r2SCAN+rVV10 predicts that CsBiSnTe3 (P2_1/m) has a mean energy of the filled tin 5s states measured from the valence band edge of -6.45 eV, a 5p orbital population per Sn atom (occupied states) of 2.2, a 5s orbital population per Te atom (occupied states) of 1.8, a mean energy of the filled tellurium 5s states measured from the valence band edge of -10.70 eV, a 5p orbital population per Te atom (occupied states) of 4.5 and a mean energy of the filled tellurium 5p states measured from the valence band edge of -2.06 eV.
r2SCAN+rVV10 gives CsTl2MgCl5 (Immm) a mean energy of the filled chlorine 3p states measured from the valence band edge of -1.86 eV.
r2SCAN+rVV10 gives Cs2Ag2UTe4 (C2/m) a mean energy of the filled uranium 5f states measured from the valence band edge of -0.81 eV, a 5s orbital population per Te atom (occupied states) of 1.7, a mean energy of the filled tellurium 5s states measured from the valence band edge of -10.92 eV, a 5p orbital population per Te atom (occupied states) of 4.7 and a mean energy of the filled tellurium 5p states measured from the valence band edge of -2.27 eV.
r2SCAN+rVV10 predicts that BaNdAgTe2Se (Cmcm) has a mean energy of the filled tellurium 5s states measured from the valence band edge of -10.43 eV, a 5p orbital population per Te atom (occupied states) of 4.9, a mean energy of the filled tellurium 5p states measured from the valence band edge of -1.90 eV, a 4p orbital population per Se atom (occupied states) of 5.0 and a mean energy of the filled selenium 4p states measured from the valence band edge of -2.68 eV.
r2SCAN+rVV10 predicts that Cu2Ge3Te4 (C2/m) has a mean energy of the filled tellurium 5s states measured from the valence band edge of -11.63 eV, a 5p orbital population per Te atom (occupied states) of 4.3 and a mean energy of the filled tellurium 5p states measured from the valence band edge of -3.26 eV.
r2SCAN+rVV10 predicts that Rb2AgNbSe4 (Fddd) has a mean energy of the filled selenium 4p states measured from the valence band edge of -1.87 eV.
r2SCAN+U+rVV10 predicts that CsIn2VCl6 (P2_1/c) has a mean energy of the filled vanadium 3d states measured from the valence band edge of -2.65 eV, a 3p orbital population per Cl atom (occupied states) of 5.5 and a mean energy of the filled chlorine 3p states measured from the valence band edge of -3.50 eV.
r2SCAN+rVV10 predicts that TlAgGeBr4 (P2_1/m) has a mean energy of the filled germanium 4s states measured from the valence band edge of -6.21 eV, a 4p orbital population per Ge atom (occupied states) of 1.8, a 4p orbital population per Br atom (occupied states) of 5.3 and a mean energy of the filled bromine 4p states measured from the valence band edge of -2.19 eV.
r2SCAN+rVV10 predicts that Ba2UAs3 (C2/m) has a mean energy of the filled arsenic 4s states measured from the valence band edge of -9.11 eV, a 4p orbital population per As atom (occupied states) of 4.2 and a mean energy of the filled arsenic 4p states measured from the valence band edge of -1.15 eV.
r2SCAN+rVV10 gives TlCdTeCl (P3m1) a mean energy of the filled tellurium 5s states measured from the valence band edge of -10.32 eV, a 5p orbital population per Te atom (occupied states) of 4.9, a mean energy of the filled tellurium 5p states measured from the valence band edge of -1.48 eV, a 3p orbital population per Cl atom (occupied states) of 5.5 and a mean energy of the filled chlorine 3p states measured from the valence band edge of -2.94 eV.
r2SCAN meta-GGA gives Pb4MnSb6S14 (P21/c) a mean energy of the filled antimony 5s states measured from the valence band edge of -8.66 eV, a 5p orbital population per Sb atom (occupied states) of 2.4, a 3p orbital population per S atom (occupied states) of 4.7 and a mean energy of the filled sulfur 3p states measured from the valence band edge of -2.85 eV.
r2SCAN+rVV10 gives LaMgAuTe3 (P2_1/m) a mean energy of the filled tellurium 5s states measured from the valence band edge of -11.15 eV, a 5p orbital population per Te atom (occupied states) of 4.7 and a mean energy of the filled tellurium 5p states measured from the valence band edge of -2.59 eV.
r2SCAN+rVV10 predicts that Rb2PbCl4 (Pbam) has a mean energy of the filled chlorine 3p states measured from the valence band edge of -1.66 eV.
r2SCAN+rVV10 predicts that Na2Tl3AgCl6 (C2/m) has a mean energy of the filled chlorine 3p states measured from the valence band edge of -2.42 eV.
r2SCAN+rVV10 predicts that RbBi2CuBr8 (P-1) has a mean energy of the filled copper 3d states measured from the valence band edge of -0.39 eV, a 4p orbital population per Br atom (occupied states) of 5.4 and a mean energy of the filled bromine 4p states measured from the valence band edge of -2.69 eV.
r2SCAN meta-GGA gives Mn2GeSe4 olivine a mean energy of the filled selenium 4p states measured from the valence band edge of -3.21 eV.